First-principles data

According to HSE06, EuMg3N4Si in I4_1/a has a calculated E_g of 2.13 eV.

According to r²SCAN, zirconium aluminum phosphide (Zr6Al2P) in P-62m has an electron occupation of the 4d subshell per zirconium atom of 3.1, an E_F-referenced center of mass of the occupied Zr 4d partial DOS of -1.32 eV, an electron occupation of the 3p subshell per aluminum atom of 2.4, an E_F-referenced center of mass of the occupied Al 3p partial DOS of -1.65 eV, an electron occupation of the 3p subshell per phosphorus atom of 3.7 and an E_F-referenced center of mass of the occupied P 3p partial DOS of -3.96 eV.